First-principles data

Q: What does PBEsol give for wurtzite GaN containing 50 at.% scandium relative to total cations (fully relaxed, single Ga24Sc24N48 SQS, single domain) (remark: the same calculation in r2SCAN+rVV10 missed its lab check)?
A: The piezoelectric strain constant d33 is 51.9 pm/V, the piezoelectric strain constant d31 is -17.9 pm/V, the piezoelectric strain constant d15 is -2.5 pm/V and the effective thin-film piezoelectric constant d33,f, clamped in plane, along c is 19.64 pm/V.